{"compound": "CaTi2Mn2O9", "space_group": "Pmmn, no. 59", "method": "PBE+U", "magnetic moment [Bohr magnetons per atom]": 0.4}
{"compound": "Fe3Si", "space_group": "Pm-3m, no. 221", "method": "LAK", "magnetic moment [Bohr magnetons per atom]": 2.0, "lab value": "Fe3Si (D0_3, Fm-3m): saturation moment per atom 1.27 μB (6.5 K, bulk, prepared at 800 C)"}
{"compound": "antiperovskite Co3SnC", "space_group": "Pm-3m, no. 221", "system": "(001) plane strained biaxially by +2.4%, remaining dimensions unchanged", "method": "PBEsol", "magnetic moment [Bohr magnetons per atom]": 0.4}
{"compound": "CeTi2Sn2Sb", "space_group": "P4mm, no. 99", "system": "in the unit cell of CeTi2Ge2Sb", "method": "PBEsol", "magnetic moment [Bohr magnetons per atom]": 0.1}
{"compound": "Mn3Co3Pt2", "space_group": "P4mm, no. 99", "system": "biaxially strained by +1% in the (001) plane", "method": "PBE", "remark": "not the ground state", "magnetic moment [Bohr magnetons per atom]": 2.1}
{"compound": "Bi2RuFeO6", "space_group": "R3, no. 146", "system": "biaxially strained by -1.6% in the (0001) plane", "method": "PBE", "magnetic moment [Bohr magnetons per atom]": 0.4}
{"compound": "FeCo2", "space_group": "I4/mmm, no. 139", "method": "PBEsol", "magnetic moment [Bohr magnetons per atom]": 1.9}
{"compound": "Co2NiSn", "space_group": "F-43m", "method": "r2SCAN", "magnetic moment [Bohr magnetons per atom]": 0.9}